At the r2SCAN meta-GGA level, P21/c ZrO2 with Se substituting for 6.25% of the anions (Zr32O60Se4 supercell, cell shape and volume relaxed to zero stress) (remark: not checked against measurements) shows an E − E_Pca2_1 of -57.6 meV per formula unit.

At the r2SCAN meta-GGA level, lanthanum–silicon co-doped tetragonal HfO2 (P42/nmc), on 12.5% and 6.25% of cation sites respectively, with 3.12% of O sites vacant as compensation (cell and ions relaxed to zero stress, single Hf26La4Si2O62 SQS cell) (remark: the same calculation in r2SCAN+rVV10 missed its lab check; the tetragonal cell is distorted, and is tetragonal only on average) shows an E − E_Pca2_1 of -45.2 meV per formula unit.